First-principles data

tetragonal OsIrBeB2 (P4/nmm), wavelength: 633, thickness: 10 | r²SCAN, from the optical spectrum | plasma energy of the free electrons 5.03 eV
trigonal CdAl2Te4 (P-3m1) | DFT-HSE06 | calculated band gap 0.95 eV